Calculated properties

[DFT (PBEsol)] LiAgPtSn (F-43m, no. 216), in the unit cell of LiMgPtSn: density of states within about 0.2 eV of the Fermi level = 0.316 states/eV per atom, mean Fermi velocity = 10.29 10⁵ m/s
[WC] ScAlGa (Cmcm): density of states within about 0.2 eV of the Fermi level = 0.519 states/eV per atom
[BEEF-vdW] GaB3N3As (R3m, no. 160), in the unit cell of AlB3N3As: density of states within about 0.2 eV of the Fermi level = 0.095 states/eV per atom
[BEEF-vdW] VPd3Au2 (Cmmm), on the lattice of TiPd3Au2: density of states within about 0.2 eV of the Fermi level = 0.955 states/eV per atom, spin polarisation near the Fermi level = 59.13 %, largest spin moment on one atom = 1.875 μB
[AM05] MnAgZnIn (P4mm, no. 99), -2.25% [110] uniaxial strain: density of states within about 0.2 eV of the Fermi level = 0.524 states/eV per atom, mean Fermi velocity = 4.033 10⁵ m/s, spin polarisation near the Fermi level = -15.06 %, largest spin moment on one atom = 2.927 μB, uniaxial stress, positive in tension = -1.818 GPa
[r2SCAN meta-GGA] Ti2InN (R-3m, no. 166): density of states within about 0.2 eV of the Fermi level = 0.587 states/eV per atom, mean Fermi velocity = 2.642 10⁵ m/s
[BEEF-vdW] Ta2V3Fe (R-3m, no. 166): density of states within about 0.2 eV of the Fermi level = 0.970 states/eV per atom
[r2SCAN+rVV10] SrNiAuZn2 (Cmcm) (remark: doubtful): density of states within about 0.2 eV of the Fermi level = 0.519 states/eV per atom
[PBEsol+SOC] LiAgZnIn (F-43m), on the lattice of PdAgZnIn: density of states within about 0.2 eV of the Fermi level = 0.251 states/eV per atom, mean Fermi velocity = 12.28 10⁵ m/s
[r2SCAN meta-GGA] IrCuMg4 (P4/mmm, no. 123), in the unit cell of IrCuIn4: density of states within about 0.2 eV of the Fermi level = 0.332 states/eV per atom, Drude plasma energy (mean over directions) = 5.435 eV, Drude plasma energy (in the basal plane) = 5.469 eV, Drude plasma energy (along c) = 5.367 eV, resistivity times mean free path, ρλ (mean over directions) = 14.74 10⁻¹⁶ Ω m², resistivity times mean free path, ρλ (in the basal plane) = 14.73 10⁻¹⁶ Ω m²
[MS0] La3Cd2 (I4/mmm, no. 139): density of states within about 0.2 eV of the Fermi level = 1.226 states/eV per atom
[HSE06 hybrid DFT] Mg2PtCu (Cmmm, no. 65), in the unit cell of Mg2PtPd: density of states within about 0.2 eV of the Fermi level = 0.264 states/eV per atom
[DFT (PBEsol)] MnGaAl2 (I4/mmm, no. 139): density of states within about 0.2 eV of the Fermi level = 0.363 states/eV per atom, mean Fermi velocity = 3.943 10⁵ m/s, spin polarisation near the Fermi level = 33.07 %, shear modulus (Hill average) = 73.10 GPa, Young's modulus (Hill average) = 181.9 GPa, elastic constant C11 = 201.5 GPa
[MS2] VRh (Cmmm), +4.5% biaxial strain in the (100) plane: density of states within about 0.2 eV of the Fermi level = 0.517 states/eV per atom, mean Fermi velocity = 3.047 10⁵ m/s
[r2SCAN+SOC] Ba2Rh (Fm-3m, no. 225): density of states within about 0.2 eV of the Fermi level = 0.743 states/eV per atom
[HSE06 hybrid DFT] ScPtCuZn (I-4m2), on the lattice of ScPtPdZn: density of states within about 0.2 eV of the Fermi level = 0.469 states/eV per atom, mean Fermi velocity = 5.546 10⁵ m/s